| formula | case | functional | remark | integrated IR intensity of a single line as high as the loss peak, per cell [km/mol] |
|---|---|---|---|---|
| OH-terminated amorphous SiO2 (4.1 OH nm⁻²) | loss peak (mostly the bend of OH bonded to Si) in the infrared difference spectrum (after less before, reacting groups only, field normal to the surface, 20 cm-1 line width) of the step O-H* + SiH3(NiPr2) → O-SiH3* + HNiPr2, 1.5 nm² cell | r2SCAN+rVV10 | not checked against measurements; one small patch, and a learned potential made the glass; the product may have lower forms | 27 |